Calculated properties

VSe$_{3}$ (space group P2$_{1}$/m) (absolute temperature 300 K) was studied in r²SCAN+rVV10, where its median speed of heat-carrying phonons along the lowest-κ direction equals 1.1 km s⁻¹ and its median relaxation time τ of the heat carriers in the most thermally resistive direction equals 41 ps.

Within r²SCAN+rVV10, FeTa$_{2}$S$_{6}$ (space group Cm) (absolute temperature 600 K) is found to have a median v$_{g}$ of heat-carrying phonons along the κ$_{max}$ direction of 2.7 km s⁻¹ and a median heat-carrier lifetime in the most thermally conductive direction of 20 ps.

Within r2SCAN, BaZnBe$_{2}$(BO$_{3}$)$_{2}$F$_{2}$ (space group P$\bar{3}$) (absolute temperature 300 K) is found to have a median speed of heat-carrying phonons along the lowest-κ direction of 1.8 km s⁻¹ and a median relaxation time τ of the heat carriers in the most thermally resistive direction of 7.7 ps.

Within r2SCAN, SrAlGeF (space group P4/nmm) (at 300 K) is found to have a median speed of heat-carrying phonons along the lowest-κ direction of 1.9 km s⁻¹ and a median relaxation time τ of the heat carriers in the most thermally resistive direction of 27 ps.